Relaxed structures from a DFT study of Ta on Zn's site in Zn2SnO4 (P4122)

They can include metastable forms and reference structures, such as a clean host or a free molecule. Learned potentials proposed many of the starting structures, and made any amorphous part.

A periodic cell (O64Sn16TaZn31, charge +3), relaxed in r2SCAN with forces of up to 0.14 eV/Å left:
112
Lattice="6.133 6.133 -8.6148 6.133 -6.133 -8.6148 -6.133 6.133 -8.6148" pbc="T T T"
O 6.021 4.633 -23.662
Zn 4.639 6.125 -23.553
O 4.553 3.208 -21.625
O 4.559 6.077 -21.552
O 7.71 3.209 -21.457
Sn 3.065 4.687 -21.519
Zn 6.134 4.751 -21.527
Sn 7.55 3.077 -19.392
O 2.947 4.544 -19.444
O 6.196 4.579 -19.445
O 2.877 1.549 -19.279
O 6.183 1.568 -19.311
O 9.065 1.584 -19.275
O 2.919 7.721 -19.294
Zn 4.61 4.62 -18.296
O 10.773 0.103 -17.286
O 1.47 2.84 -17.307
O 7.713 2.954 -17.31
O 1.566 6.19 -17.296
O 1.576 9.066 -17.309
O 4.558 0.035 -17.182
O 1.492 0.102 -17.177
Zn 6.133 1.356 -17.231
Sn 3.155 1.452 -17.238
Sn 9.106 1.452 -17.226
O 4.55 2.954 -17.152
O 4.569 6.204 -17.165
Sn 3.07 7.568 -17.225
Zn 1.561 4.642 -16.117
Zn 1.56 10.567 -16.044
O -0.031 1.578 -15.255
O 9.387 1.549 -15.185
O 3.2 1.585 -15.189
O 6.08 1.568 -15.152
O 3.205 7.717 -15.155
Zn 4.769 -0.007 -15.062
Sn 4.714 3.078 -15.069
Zn 4.755 6.148 -15.078
Zn -1.379 6.165 -15.074
O -0.056 7.724 -15.137
Sn -1.441 9.209 -15.084
O 3.209 -1.572 -14.984
O 6.075 -1.564 -15.011
O 9.335 -1.553 -14.988
Sn -1.471 3.113 -15.049
O 3.199 4.546 -15.001
O -0.072 4.558 -15.035
O 6.067 4.58 -15.018
Zn 7.657 1.55 -13.966
Zn 1.56 7.69 -14.006
Zn 1.651 1.561 -13.933
O 4.566 -2.924 -12.997
O 4.565 -0.054 -12.976
O -1.583 3.185 -13.015
O 4.553 3.208 -13.004
O -1.576 6.064 -12.991
O 4.572 6.069 -12.966
Sn 3.071 -1.432 -12.913
Zn 6.13 -1.365 -12.928
O 1.56 -0.064 -12.881
O 7.706 -0.068 -12.856
O 1.564 3.209 -12.851
Sn 3.06 4.701 -12.935
Zn 6.129 4.75 -12.935
Zn 0.001 4.768 -12.919
O 1.567 6.079 -12.872
O 7.712 -2.949 -12.833
O 7.709 3.207 -12.838
Zn -1.526 7.684 -11.882
Zn 4.483 7.694 -11.915
Zn -1.562 1.562 -11.805
Zn 4.571 1.556 -11.841
O -3.204 4.58 -10.859
O 2.922 4.561 -10.864
Sn 7.604 -3.019 -10.799
O 2.931 -1.587 -10.846
O 6.203 -1.576 -10.812
Zn 1.375 0.014 -10.769
Zn 7.509 0.032 -10.772
Sn 1.424 3.066 -10.77
Sn 7.572 3.076 -10.763
O 0.056 4.568 -10.836
O 6.242 4.632 -10.801
Zn 1.361 6.127 -10.787
O 0.058 1.569 -10.714
O 2.926 1.584 -10.692
O 6.187 1.59 -10.709
O 6.163 -4.555 -10.594
Zn 4.571 4.433 -9.804
Zn 4.57 -1.492 -9.729
Zn -1.546 4.54 -9.698
O 1.561 0.07 -8.681
O 1.582 2.93 -8.705
O 1.572 6.167 -8.666
Ta 6.134 -4.83 -8.617
O 4.564 0.056 -8.551
Zn -0.001 1.39 -8.616
Sn 3.061 1.434 -8.623
Zn 6.132 1.372 -8.615
O 4.661 -3.295 -8.542
O -1.584 2.931 -8.528
O 4.554 2.932 -8.538
Zn 1.521 -1.514 -7.55
Zn 1.542 4.54 -7.535
O 3.212 1.588 -6.554
O -0.06 1.57 -6.519
Sn -1.427 3.067 -6.462
O 3.184 -1.59 -6.402
Zn 1.559 1.562 -5.427
Sn 3.064 -1.446 -4.326
O 1.571 -0.056 -4.295
Zn 1.492 -0.009 -2.294

A periodic cell (O64Sn16TaZn31, charge +3), relaxed in r2SCAN with forces of up to 0.62 eV/Å left:
112
Lattice="6.133 6.133 -8.6148 6.133 -6.133 -8.6148 -6.133 6.133 -8.6148" pbc="T T T"
Zn 4.654 6.07 -23.713
O 6.076 4.59 -23.618
O 4.552 3.21 -21.625
O 4.588 6.073 -21.606
Zn 6.07 4.655 -21.512
O 7.704 3.235 -21.448
Zn 4.549 7.69 -20.453
O 2.931 4.563 -19.462
Sn 7.563 3.057 -19.369
O 6.203 4.577 -19.45
O 2.922 1.581 -19.343
O 6.186 1.564 -19.323
O 9.065 1.581 -19.307
O 2.929 7.718 -19.298
Zn 4.564 4.585 -18.308
O 7.7 0.048 -17.287
Sn 3.068 1.431 -17.321
O 1.564 2.904 -17.315
O 7.717 2.928 -17.303
O 1.571 6.2 -17.292
O 1.585 9.054 -17.316
O 1.552 0.085 -17.232
O 10.71 0.067 -17.163
Zn 6.137 1.364 -17.229
Sn 9.191 1.429 -17.24
O 4.572 6.183 -17.169
Zn 0.006 7.508 -17.231
Sn 3.076 7.567 -17.229
O 4.547 0.062 -17.144
O 4.521 2.909 -17.112
Zn 1.548 4.599 -16.192
Zn 1.557 10.672 -16.16
O 9.366 1.569 -15.159
O 3.217 7.706 -15.153
Zn 4.819 -0.049 -15.085
O 3.054 1.591 -15.122
O 6.032 1.566 -15.122
Sn -1.514 3.123 -15.083
Sn 4.75 3.124 -15.081
Zn -1.365 6.153 -15.073
Zn 4.776 6.164 -15.081
O -0.044 7.702 -15.125
Sn -1.426 9.193 -15.08
O 3.212 -1.572 -14.978
O 6.088 -1.579 -15.009
O 9.339 -1.58 -14.989
O 0.003 1.579 -15.003
O -0.044 4.518 -15.001
O 3.173 4.506 -14.977
O 6.094 4.606 -15.01
Ta 1.558 1.567 -13.988
Zn 7.682 1.574 -13.983
Zn 1.568 7.688 -14.014
O 4.587 -2.95 -13.012
O 1.582 0.005 -12.994
O 4.514 -0.041 -12.995
O -1.572 3.213 -13.019
O 4.506 3.179 -13.027
O -1.582 6.096 -12.986
O 4.602 6.094 -12.986
Sn 3.124 -1.516 -12.912
Zn 6.145 -1.363 -12.922
Sn 9.19 -1.428 -12.916
O 7.699 -0.044 -12.875
O 1.593 3.055 -12.874
Sn 3.123 4.748 -12.919
Zn -0.054 4.828 -12.915
Zn 6.163 4.777 -12.914
O 1.567 6.034 -12.879
O 7.711 -2.908 -12.845
O 7.709 3.22 -12.841
Zn -1.555 7.708 -11.864
Zn 4.59 1.558 -11.812
O 2.902 -1.54 -10.866
O 0.066 4.55 -10.86
O 2.913 4.52 -10.885
Sn 7.564 -3.046 -10.791
O 6.18 -1.556 -10.832
Zn 7.513 0.012 -10.77
O 0.089 1.546 -10.76
Sn 7.564 3.07 -10.768
O -3.21 4.572 -10.842
O 6.187 4.573 -10.828
Zn 1.37 6.135 -10.77
O 6.208 -4.565 -10.749
O 2.905 1.563 -10.679
O 6.193 1.569 -10.71
Sn 1.429 3.067 -10.681
Zn 1.376 -0.031 -10.644
Zn 4.586 -1.549 -9.688
Zn -1.565 4.564 -9.697
Zn 4.588 4.559 -9.689
Zn 6.105 -4.763 -8.739
O 1.582 2.919 -8.659
O 1.572 0.071 -8.631
Zn -0.004 1.368 -8.598
Sn 3.087 1.431 -8.589
O 4.594 -3.236 -8.513
O 4.573 0.045 -8.548
O -1.558 2.924 -8.543
O 4.561 2.93 -8.533
Zn 1.564 -1.547 -7.533
Zn 1.567 4.57 -7.518
O -0.041 1.57 -6.518
O 3.223 1.581 -6.534
Sn -1.415 3.053 -6.477
O 3.187 -1.542 -6.372
Zn 1.573 1.576 -5.384
Sn 3.057 -1.415 -4.294
O 1.572 -0.041 -4.254
Zn -1.543 1.562 -3.232
Zn 1.375 -0.005 -2.174

A periodic cell (O160Sn40TaZn79, charge +3), relaxed in r2SCAN:
280
Lattice="6.133 12.266 -8.6148 6.133 12.266 8.6148 12.266 -6.133 -8.6148" pbc="T T T"
O 18.366 7.712 -15.251
Zn 16.908 6.122 -14.925
O 16.823 3.216 -13.008
O 16.815 9.314 -13.004
Sn 15.314 4.678 -12.888
O 13.833 6.069 -12.865
O 16.82 6.075 -12.93
Zn 18.395 10.902 -12.895
O 13.853 9.328 -12.84
O 19.961 9.338 -12.847
Zn 16.836 7.693 -11.788
Zn 13.655 0.025 -10.782
Sn 13.69 3.062 -10.759
O 15.188 4.546 -10.833
O 12.321 4.562 -10.823
Zn 13.634 6.125 -10.753
Sn 13.7 9.191 -10.76
Sn 19.832 9.197 -10.761
O 12.331 10.695 -10.831
O 15.194 10.679 -10.848
O 18.452 10.691 -10.825
Zn 19.771 12.259 -10.764
O 12.32 1.556 -10.71
O 15.191 1.571 -10.685
O 12.324 7.696 -10.714
O 15.186 7.703 -10.676
O 18.466 7.693 -10.712
O 18.455 13.82 -10.719
O 21.332 13.849 -10.685
Zn 10.699 4.576 -9.698
Zn 16.843 4.573 -9.68
Zn 10.73 10.665 -9.704
Zn 16.84 10.704 -9.683
O 13.836 0.047 -8.681
O 13.837 2.915 -8.692
O 13.834 6.186 -8.663
O 7.718 9.07 -8.7
O 13.84 9.054 -8.692
O 13.838 12.314 -8.667
O 19.961 12.319 -8.671
O 19.979 15.186 -8.701
Ta 12.264 -4.82 -8.615
Zn 12.264 1.381 -8.611
Sn 15.335 1.439 -8.614
O 10.705 6.186 -8.557
O 16.835 6.192 -8.56
Zn 12.272 7.5 -8.609
Zn 18.401 7.506 -8.611
Sn 9.209 7.554 -8.613
Sn 15.33 7.561 -8.605
O 10.696 12.299 -8.568
O 16.836 12.318 -8.557
O 7.623 12.372 -8.555
Zn 12.304 13.63 -8.596
Zn 18.396 13.638 -8.613
Sn 15.34 13.693 -8.618
Sn 21.46 13.685 -8.615
O 10.696 0.046 -8.546
O 10.695 2.923 -8.533
O 10.688 9.057 -8.524
O 16.819 9.055 -8.531
O 16.823 15.187 -8.53
Zn 13.825 -1.487 -7.492
Zn 7.694 4.573 -7.542
Zn 13.82 4.568 -7.541
Zn 13.825 10.696 -7.54
Zn 19.951 10.7 -7.548
Zn 19.928 16.797 -7.522
Zn 7.688 10.561 -7.43
O 9.39 -4.586 -6.564
O 9.321 13.855 -6.581
O 9.347 1.57 -6.547
O 12.21 1.562 -6.516
O 15.475 1.575 -6.542
Sn 10.836 3.071 -6.462
Zn 10.89 6.126 -6.458
Zn 17.023 6.129 -6.468
O 6.081 7.734 -6.522
O 9.336 7.721 -6.545
O 12.208 7.692 -6.511
O 15.48 7.704 -6.533
O 18.335 7.696 -6.512
Sn 4.686 9.206 -6.46
Sn 10.842 9.192 -6.453
Sn 16.966 9.199 -6.466
Zn 17.021 12.265 -6.463
O 12.193 13.832 -6.523
O 15.468 13.834 -6.546
O 18.337 13.83 -6.511
O 21.603 13.856 -6.545
Sn 16.956 15.328 -6.457
Sn 10.847 15.351 -6.451
Zn 17.013 18.392 -6.462
Sn 10.785 -3.018 -6.421
O 9.311 -1.588 -6.381
O 12.194 -1.588 -6.413
Zn 10.885 0.026 -6.443
O 9.34 4.555 -6.377
O 12.214 4.564 -6.4
O 15.477 4.558 -6.377
O 9.338 10.693 -6.375
O 12.206 10.7 -6.404
O 15.473 10.681 -6.373
O 18.342 10.695 -6.401
O 6.021 10.765 -6.436
Zn 10.902 12.258 -6.443
O 12.21 16.842 -6.408
O 15.466 16.819 -6.378
O 18.332 16.828 -6.398
O 21.601 16.85 -6.372
Zn 7.696 1.562 -5.394
Zn 13.828 1.562 -5.388
Zn 7.698 7.679 -5.381
Zn 13.826 7.683 -5.395
Zn 13.829 13.826 -5.387
Zn 19.951 13.818 -5.388
Zn 19.914 19.95 -5.352
Zn 7.784 13.829 -5.317
O 10.694 -0.071 -4.366
O 4.548 3.202 -4.394
O 10.691 3.201 -4.393
O 16.836 3.218 -4.381
O 4.575 6.08 -4.367
O 10.704 6.071 -4.358
O 10.69 9.344 -4.386
O 16.833 9.338 -4.378
O 10.684 12.217 -4.369
O 10.67 15.465 -4.395
O 16.816 15.474 -4.389
O 10.699 18.338 -4.366
O 16.831 18.341 -4.367
Zn 6.132 -1.378 -4.308
Sn 9.186 -1.425 -4.289
O 7.691 -0.056 -4.253
O 13.826 -0.063 -4.263
Sn 9.203 4.695 -4.307
Sn 15.332 4.696 -4.317
Zn 6.146 4.755 -4.315
Zn 12.266 4.755 -4.31
O 7.706 6.073 -4.254
O 16.849 6.066 -4.335
Sn 9.198 10.829 -4.297
Sn 15.329 10.837 -4.313
Zn 6.124 10.869 -4.278
Zn 12.259 10.898 -4.307
Zn 18.399 10.902 -4.327
O 7.681 12.2 -4.275
O 13.827 12.206 -4.254
O 16.835 12.2 -4.349
Sn 9.198 16.971 -4.302
Zn 12.269 17.028 -4.302
Sn 15.326 16.969 -4.309
Zn 18.387 17.02 -4.301
O 7.709 3.199 -4.225
O 13.849 3.205 -4.224
O 13.846 6.08 -4.239
O 7.699 9.348 -4.234
O 13.857 9.329 -4.219
O 19.984 9.317 -4.224
O 19.969 12.196 -4.246
O 13.834 15.474 -4.227
O 19.974 15.458 -4.218
O 13.831 18.349 -4.247
Zn 4.622 1.555 -3.27
Zn 16.744 7.695 -3.297
Zn 10.706 1.563 -3.234
Zn 4.579 7.692 -3.228
Zn 10.707 7.688 -3.235
Zn 10.711 13.827 -3.219
Zn 16.839 13.835 -3.238
Zn 16.846 19.948 -3.234
Zn 10.709 19.954 -3.241
Sn 7.571 3.06 -2.155
Sn 13.69 3.054 -2.159
O 2.957 4.546 -2.234
O 9.061 4.549 -2.238
O 6.204 4.566 -2.221
O 12.327 4.561 -2.205
O 15.193 4.558 -2.237
Zn 7.52 6.133 -2.158
Zn 13.624 6.119 -2.165
Sn 7.565 9.192 -2.154
Sn 13.683 9.216 -2.163
Sn 19.883 9.247 -2.193
O 6.191 10.695 -2.203
O 9.051 10.693 -2.237
O 12.323 10.712 -2.21
O 15.204 10.676 -2.234
O 18.475 10.678 -2.198
Zn 13.644 12.285 -2.161
Sn 13.699 15.34 -2.154
O 9.052 16.821 -2.241
O 12.322 16.842 -2.211
O 15.189 16.828 -2.24
Zn 13.641 18.404 -2.155
Sn 13.714 21.469 -2.158
Zn 7.508 -0.001 -2.148
O 6.176 1.567 -2.078
O 9.055 1.564 -2.074
O 6.192 7.695 -2.101
O 9.065 7.713 -2.072
O 12.337 7.698 -2.092
Zn 7.507 12.257 -2.14
O 9.054 13.84 -2.08
O 12.325 13.841 -2.103
O 15.195 13.844 -2.072
O 12.32 19.996 -2.094
O 15.199 19.993 -2.066
O 2.879 1.547 -2.05
O 15.209 7.723 -2.03
O 18.431 7.712 -1.976
Zn 16.842 4.425 -1.192
Zn 4.623 4.62 -1.086
Zn 10.699 4.564 -1.081
Zn 10.699 10.714 -1.081
Zn 16.843 10.781 -1.126
Zn 10.705 16.845 -1.084
O 1.471 2.84 -0.079
O 7.705 2.916 -0.083
O 7.695 6.189 -0.058
O 16.907 6.239 -0.059
O 7.71 9.055 -0.086
O 13.856 9.1 -0.079
O 7.703 12.326 -0.051
O 13.833 12.339 -0.066
O 7.71 15.187 -0.081
O 13.844 15.198 -0.085
O 13.832 18.464 -0.056
Sn 3.167 1.452 -0.014
O 13.835 6.164 -0.044
Zn 6.136 7.513 0.002
Zn 12.225 7.495 -0.023
Sn 9.194 7.562 -0.001
Sn 15.231 7.584 0.017
O 10.706 12.327 0.047
Sn 9.206 13.699 -0.009
Zn 12.264 13.658 -0.006
Sn 15.334 13.71 -0.004
Zn 12.269 19.765 -0.002
O 4.54 2.967 0.08
O 4.567 6.198 0.065
O 10.692 6.181 0.051
O 16.927 8.974 0.081
O 4.556 9.06 0.086
O 10.697 9.054 0.071
O 10.688 15.199 0.074
O 10.703 18.462 0.057
O 10.681 21.336 0.084
Zn 7.696 4.571 1.068
Zn 7.686 10.701 1.062
Zn 13.787 10.761 1.074
O 6.08 7.707 2.103
O 9.348 7.707 2.067
O 12.224 7.698 2.074
Sn 10.837 9.194 2.139
Zn 10.892 12.271 2.142
O 9.352 13.844 2.062
O 12.209 13.835 2.098
Sn 10.839 15.34 2.14
Zn 10.904 18.41 2.15
O 3.192 4.542 2.235
Zn 4.768 6.147 2.16
Sn 4.702 9.2 2.152
O 6.076 10.702 2.206
O 9.341 10.682 2.217
O 12.202 10.701 2.215
O 9.336 16.822 2.231
O 12.208 16.842 2.207
Zn 7.7 7.683 3.22
Zn 7.704 13.829 3.175
O 10.697 9.329 4.216
Sn 9.214 10.809 4.271
Zn 6.145 10.874 4.281
O 7.713 12.212 4.319
O 10.693 12.203 4.251
Sn 9.215 16.976 4.287
O 7.711 9.347 4.391
Zn 7.629 12.252 6.317
O 9.066 10.717 6.372
O 6.248 10.764 6.438

A periodic cell (O64Sn16TaZn31, charge +3), relaxed in HSE06 with forces of up to 0.19 eV/Å left:
112
Lattice="6.133 6.133 -8.6148 6.133 -6.133 -8.6148 -6.133 6.133 -8.6148" pbc="T T T"
O 6.012 4.619 -23.656
Zn 4.64 6.122 -23.55
O 4.544 3.205 -21.63
Sn 3.062 4.679 -21.519
Zn 6.134 4.743 -21.52
O 4.551 6.066 -21.549
O 7.716 3.207 -21.442
Zn 4.574 7.691 -20.411
O 2.945 4.537 -19.456
Sn 7.56 3.077 -19.388
O 6.211 4.569 -19.436
O 2.87 1.554 -19.265
O 6.2 1.574 -19.314
O 9.066 1.592 -19.262
O 2.917 7.728 -19.281
Zn 4.611 4.621 -18.301
O 7.718 0.05 -17.273
O 10.78 0.124 -17.293
O 1.468 2.844 -17.313
O 7.723 2.955 -17.314
O 1.571 6.202 -17.29
O 1.584 9.072 -17.318
O 1.484 0.122 -17.17
O 4.545 0.051 -17.189
Zn 6.132 1.36 -17.231
Sn 3.15 1.463 -17.237
Sn 9.111 1.463 -17.227
O 4.56 6.215 -17.172
Sn 3.068 7.575 -17.223
O 4.54 2.954 -17.147
Zn 1.554 4.65 -16.108
Zn 1.552 10.568 -16.041
O -0.04 1.587 -15.263
O 3.199 1.592 -15.201
O 9.394 1.554 -15.199
O 3.199 7.723 -15.165
Zn 4.759 -0.007 -15.063
O 6.063 1.574 -15.149
Sn 4.704 3.079 -15.073
Zn 4.749 6.145 -15.081
Zn -1.38 6.166 -15.074
O -0.067 7.733 -15.132
Sn -1.448 9.208 -15.083
O 3.202 -1.583 -14.974
O 6.055 -1.572 -15.017
O 9.336 -1.557 -14.976
Sn -1.478 3.115 -15.05
O -0.085 4.548 -15.033
O 3.196 4.54 -14.991
O 6.053 4.57 -15.026
Zn 7.652 1.549 -13.973
Zn 1.556 7.688 -14
Zn 1.653 1.555 -13.935
O 4.554 -2.931 -13.005
O 4.557 -0.068 -12.974
O -1.588 3.178 -13.024
O 4.548 3.207 -13.019
O -1.58 6.054 -12.985
O 4.563 6.058 -12.964
Sn 3.069 -1.44 -12.913
Zn 6.128 -1.375 -12.934
O 1.568 -0.074 -12.884
O 7.71 -0.079 -12.863
Sn 3.062 4.692 -12.935
Zn 6.13 4.742 -12.942
Zn 0.003 4.757 -12.913
O 1.574 6.064 -12.873
O 7.718 -2.955 -12.824
O 1.576 3.202 -12.842
O 7.719 3.205 -12.833
Zn -1.521 7.682 -11.876
Zn 4.479 7.688 -11.912
Zn 4.576 1.555 -11.847
O 2.934 -1.594 -10.857
O -3.204 4.576 -10.87
O 2.928 4.55 -10.874
Sn 7.61 -3.017 -10.798
O 6.216 -1.585 -10.815
Zn 1.381 0.012 -10.766
Zn 7.51 0.032 -10.774
Sn 1.437 3.063 -10.77
Sn 7.579 3.076 -10.765
O 0.076 4.561 -10.83
O 6.251 4.619 -10.806
Zn 1.371 6.127 -10.784
O 0.074 1.577 -10.717
O 2.932 1.59 -10.683
O 6.198 1.6 -10.715
O 6.171 -4.546 -10.585
Zn 4.579 4.435 -9.807
Zn 4.576 -1.485 -9.739
Zn -1.537 4.544 -9.703
O 1.571 0.083 -8.675
O 1.589 2.934 -8.711
Ta 6.134 -4.814 -8.616
O 4.56 0.068 -8.557
Zn -0.001 1.396 -8.616
Sn 3.063 1.442 -8.624
Zn 6.132 1.385 -8.616
O 4.663 -3.291 -8.536
O -1.591 2.934 -8.521
O 4.547 2.939 -8.53
Zn 1.521 -1.511 -7.545
Zn 1.535 4.544 -7.529
O 3.214 1.595 -6.566
O -0.076 1.577 -6.516
Sn -1.439 3.064 -6.463
O 3.186 -1.597 -6.391
Zn 1.557 1.558 -5.437
Sn 3.068 -1.453 -4.326
O 1.58 -0.067 -4.299
Zn 1.491 -0.011 -2.297

A periodic cell (O64Sn16TaZn31, charge +2, net moment 1 μB), relaxed in HSE06 with forces of up to 0.25 eV/Å left:
112
Lattice="6.133 6.133 -8.6148 6.133 -6.133 -8.6148 -6.133 6.133 -8.6148" pbc="T T T"
O 6.02 4.61 -23.668
Zn 4.649 6.121 -23.615
O 4.545 3.211 -21.644
O 4.556 6.072 -21.578
O 7.71 3.215 -21.455
Sn 3.069 4.69 -21.537
Zn 6.134 4.751 -21.541
O 2.959 4.545 -19.469
Sn 7.556 3.076 -19.401
O 6.208 4.574 -19.449
O 2.902 1.559 -19.298
O 6.19 1.577 -19.334
O 9.037 1.588 -19.284
O 2.922 7.726 -19.283
Zn 4.613 4.61 -18.298
O 7.681 0.045 -17.284
O 10.709 0.126 -17.276
O 1.551 2.855 -17.319
O 7.696 2.948 -17.327
O 1.573 6.199 -17.284
O 1.587 9.072 -17.319
O 4.584 0.043 -17.179
O 1.551 0.133 -17.188
Sn 3.168 1.447 -17.241
Zn 6.132 1.379 -17.231
Sn 9.101 1.447 -17.221
O 4.56 6.216 -17.173
Sn 3.066 7.576 -17.225
O 4.57 2.949 -17.137
Zn 7.65 4.61 -16.165
Zn 1.557 4.617 -16.124
Zn 1.556 10.642 -16.098
O -0.044 1.594 -15.228
O 3.226 1.587 -15.178
O 9.36 1.559 -15.164
O 3.201 7.72 -15.167
Zn 4.77 -0.001 -15.054
O 6.073 1.577 -15.129
Sn -1.502 3.099 -15.051
Sn 4.707 3.075 -15.064
Zn 4.746 6.143 -15.077
Zn -1.385 6.155 -15.079
O -0.073 7.722 -15.136
Sn -1.448 9.208 -15.089
O 3.203 -1.581 -14.979
O 6.058 -1.577 -15.009
O 9.329 -1.563 -14.991
O -0.097 4.538 -15.046
O 3.199 4.54 -14.987
O 6.055 4.575 -15.015
Zn 1.648 1.559 -13.952
Zn 7.664 1.554 -13.961
Zn 1.553 7.693 -14.005
O 4.55 -2.93 -13.007
O 4.563 -0.074 -12.96
O -1.594 3.192 -13.021
O 4.553 3.214 -13.009
O -1.579 6.051 -12.992
O 4.56 6.062 -12.961
Sn 3.068 -1.44 -12.92
Zn 6.129 -1.385 -12.922
O 1.57 -0.071 -12.888
O 7.709 -0.082 -12.856
Zn 0.001 4.747 -12.926
Sn 3.063 4.693 -12.929
Zn 6.129 4.751 -12.922
O 1.568 6.058 -12.889
O 7.723 -2.942 -12.829
O 1.58 3.203 -12.841
O 7.718 3.212 -12.819
Zn -1.534 7.687 -11.887
Zn 4.481 7.692 -11.896
Zn -1.558 1.557 -11.814
Zn 4.578 1.56 -11.844
O 2.931 -1.592 -10.863
O -3.199 4.57 -10.857
O 2.926 4.551 -10.871
Sn 7.632 -3.032 -10.8
O 6.227 -1.594 -10.804
Zn 1.383 0.01 -10.771
Zn 7.516 0.022 -10.77
Sn 1.442 3.065 -10.773
Sn 7.578 3.075 -10.76
O 0.072 4.555 -10.84
O 6.242 4.609 -10.796
Zn 1.361 6.132 -10.795
O 0.073 1.577 -10.721
O 2.929 1.586 -10.682
O 6.204 1.589 -10.712
O 6.173 -4.539 -10.618
Zn 4.573 4.505 -9.753
Zn 4.573 -1.512 -9.727
Zn -1.531 4.547 -9.695
O 1.569 0.082 -8.675
O 1.584 2.928 -8.717
Ta 6.125 -4.746 -8.616
O 4.557 0.067 -8.564
Zn -0.002 1.396 -8.617
Sn 3.063 1.444 -8.625
Zn 6.132 1.382 -8.617
O 4.578 -3.272 -8.531
O -1.588 2.928 -8.517
O 4.543 2.937 -8.529
Zn 1.527 4.547 -7.54
O 3.208 1.593 -6.566
O -0.077 1.577 -6.512
Sn -1.444 3.066 -6.46
O 3.172 -1.588 -6.379
Zn 1.556 1.557 -5.42
Sn 3.06 -1.443 -4.311
O 1.574 -0.06 -4.27
Zn 1.481 -0.012 -2.234

A periodic cell (O64Sn16TaZn31, charge +3), relaxed in DD-RSH-CAM:
112
Lattice="6.133 6.133 -8.6148 6.133 -6.133 -8.6148 -6.133 6.133 -8.6148" pbc="T T T"
O 5.999 4.606 -23.652
Zn 4.631 6.117 -23.552
O 4.534 3.205 -21.641
O 4.546 6.047 -21.552
Sn 3.063 4.673 -21.522
Zn 6.133 4.73 -21.517
O 7.723 3.205 -21.43
O 2.943 4.527 -19.469
Sn 7.571 3.079 -19.387
O 6.227 4.563 -19.434
O 2.87 1.564 -19.253
O 6.219 1.581 -19.315
O 9.067 1.599 -19.252
O 2.92 7.735 -19.273
Zn 4.613 4.627 -18.3
O 7.725 0.07 -17.272
O 10.785 0.153 -17.287
O 1.472 2.841 -17.322
O 7.735 2.953 -17.327
O 1.576 6.224 -17.287
O 1.591 9.072 -17.332
O 4.538 0.07 -17.19
O 1.478 0.152 -17.176
Zn 6.132 1.372 -17.231
Sn 3.146 1.47 -17.237
Sn 9.117 1.47 -17.226
O 4.553 6.234 -17.176
Sn 3.068 7.586 -17.225
O 4.529 2.953 -17.135
Zn 1.547 4.665 -16.103
Zn 1.543 10.574 -16.045
O -0.057 1.592 -15.27
O 3.197 1.599 -15.21
O 9.394 1.564 -15.209
O 3.197 7.732 -15.177
Zn 4.746 -0.007 -15.064
O 6.044 1.581 -15.147
Sn -1.485 3.111 -15.051
Sn 4.692 3.079 -15.075
Zn 4.737 6.145 -15.084
Zn -1.392 6.165 -15.074
O -0.086 7.737 -15.129
Sn -1.459 9.206 -15.081
O 3.197 -1.593 -14.964
O 9.336 -1.567 -14.966
O -0.103 4.543 -15.032
O 3.194 4.533 -14.979
O 6.036 4.564 -15.028
Zn 7.642 1.543 -13.967
Zn 1.549 7.681 -13.999
Zn 1.653 1.548 -13.93
O 4.542 -2.933 -13.019
O 4.549 -0.088 -12.974
O -1.596 3.181 -13.037
O 4.54 3.205 -13.032
O -1.584 6.035 -12.984
O 4.555 6.04 -12.965
Sn 3.068 -1.451 -12.914
Zn 6.127 -1.389 -12.935
O 1.576 -0.093 -12.882
O 7.715 -0.098 -12.864
Zn 0.004 4.744 -12.912
Sn 3.063 4.682 -12.933
Zn 6.131 4.73 -12.945
O 1.582 6.044 -12.874
O 7.727 -2.952 -12.81
O 1.588 3.2 -12.828
O 7.73 3.205 -12.821
Zn -1.511 7.676 -11.88
Zn 4.478 7.681 -11.917
Zn 4.582 1.548 -11.849
Zn -1.551 1.551 -11.8
O 2.937 -1.6 -10.868
O 2.933 4.54 -10.884
O -3.205 4.566 -10.881
Sn 7.616 -3.022 -10.797
O 6.234 -1.59 -10.815
Zn 1.394 0.011 -10.764
Zn 7.523 0.032 -10.773
Sn 1.449 3.064 -10.769
Sn 7.59 3.074 -10.767
O 0.094 4.554 -10.828
O 6.265 4.606 -10.81
Zn 1.384 6.126 -10.784
O 0.092 1.583 -10.718
O 2.934 1.599 -10.67
O 6.217 1.604 -10.718
O 6.188 -4.542 -10.578
Zn 4.588 4.442 -9.802
Zn 4.584 -1.469 -9.744
Zn -1.532 4.551 -9.7
O 1.578 0.101 -8.672
O 1.598 2.934 -8.723
Ta 6.132 -4.786 -8.616
O 4.554 0.091 -8.561
Zn -0.001 1.409 -8.616
Zn 6.132 1.401 -8.616
Sn 3.063 1.453 -8.623
O 4.659 -3.291 -8.525
O -1.6 2.934 -8.51
O 4.54 2.939 -8.516
Zn 1.517 -1.506 -7.547
Zn 1.53 4.551 -7.532
O 3.211 1.602 -6.574
O -0.094 1.584 -6.515
Sn -1.451 3.064 -6.464
O 3.187 -1.607 -6.379
O -0.096 4.554 -6.404
Zn 1.549 1.551 -5.433
Sn 3.068 -1.46 -4.326
O 1.585 -0.086 -4.296
Zn 1.5 -0.016 -2.295
